Crystal	Symmetry	Functional	Result
Pd8InP2	C2/m	r2SCAN	number of electrons in occupied 3p states per P atom 3.4; occupied P 3p band center relative to the Fermi level -5.52 eV
C₁₆H₂₂CdN₄O₈	P1̄	r2SCAN+rVV10	NN H–O separation 0.97 Å; NN H–C separation 1.08 Å; NN C–O separation 1.25 Å; NN N–C separation 1.29 Å; shortest C–C distance 1.39 Å; NN N–Cd separation 2.32 Å
HfFe₄Cu	F4̄3m	r2SCAN	volume per atom 13.4 Å³ per atom
Rb2CaCd2Te4	C2/m	r2SCAN+rVV10	valence-band hole effective mass at an angle of 12° to c 0.32 m₀; hole mass 12° off the bc-plane normal 1.3 m₀; b-axis hole mass mh,b 3.4 m₀
PtAuIn₂	P3̄m1	r2SCAN	ε1 at 633 nm -11; Im(ε) at 633 nm 11
Na3CeCr2Se6	C2/m	HSE06	calculated Eg 1.58 eV
CuMg₃O₄	Pm3̄m	r2SCAN	magnetic moment per atom 0.00 Bohr magnetons per atom
ScNiAuIn	F4̄3m	r2SCAN	NN Ni–In separation 2.82 Å; NN Sc–Au separation 2.82 Å; NN Sc–Ni separation 2.82 Å